Computed values

compound  space group  theory  lowest ω_opt(Γ) (< 0 if imaginary) [cm⁻¹]
Co-Au-In compound CoAuIn2  Cmmm  PET-OMat-S (machine-learned potential)  -37.66